DFT results

Calculations on a Cu_Ga center in cubic GaP (charge 0, spin 1, about C3v symmetry, nucleus: Cu with 4 P at 2.27 to 2.32 Å, part of the defect and with the most spin) with r²SCAN on HSE06 geometries (remark: transition-metal guests' couplings missed their lab check; sensitive to the k-mesh; rough, as it's sensitive to the k-mesh; the orbital term is left out, and may be large) yield a ⁶³Cu anisotropic hyperfine constant b (A∥ = a + 2b) of -28.5 MHz.